Crystal, Functional, Remark, Segregation energy from its most stable site in bulk Cu (negative if bound) [eV]
intergranular diffusion of Al along the Σ5 (310)[001] symmetrical tilt boundary in fcc Cu, DFT (PBEsol), the same calculation in r2SCAN missed its lab check, -0.25